Simulation summary

* Ba2Au4Ge3Si in P-4m2: r²SCAN elastic constant (C11) 120 GPa, elastic constant (C12) 45.7 GPa, elastic constant (C13) 58.8 GPa, elastic constant (C33) 113 GPa, elastic constant (C44) 41.5 GPa, elastic constant (C66) 26.4 GPa
* Cs2SiOS2 in P-1: HSE calculated least direct gap 4.53 eV, calculated band gap with spin-orbit coupling 4.47 eV
* LaYIrO6 in P-31c: r²SCAN shifted to the HSE06 gap refractive index at 589 nm (across c) 2.92, refractive index at 589 nm (along c) 2.89
* Sr2Rh4SnBi3 in P-4m2: r²SCAN nearest neighbours (Rh–Bi) 2.69 Å, nearest neighbours (Rh–Sn) 2.69 Å, nearest neighbours (Sr–Bi) 3.53 Å
* lithium tellurite in C2/c: r²SCAN+rVV10 elastic constant (C46) -2.9 GPa
* MgGaSn in P-1: r²SCAN resistivity times mean free path along worst axis 19.9 ×10⁻¹⁶ Ω m²
* V2Cr6Mn in C2/m: r²SCAN volume 13 Å³ per atom
* Sr3InP in C2/m: r²SCAN+rVV10 volume 37 Å³ per atom
* AgBiOTe in P4/nmm: r²SCAN + spin-orbit coupling valence spin splitting 0.00 meV, valence spin splitting coefficient α 0.00 eV Å, conduction spin splitting 0.00 meV, conduction spin splitting coefficient α 0.00 eV Å
* Ba3CaLa2Cu6O13 in Cm: r²SCAN elastic constant (C46) -0.7 GPa
* Zr3MnIr2 in P4/mmm: r²SCAN resistivity times mean free path along worst axis 92.9 ×10⁻¹⁶ Ω m²
* Cs2NaBAs2 in C2/m: r²SCAN+rVV10 volume 33 Å³ per atom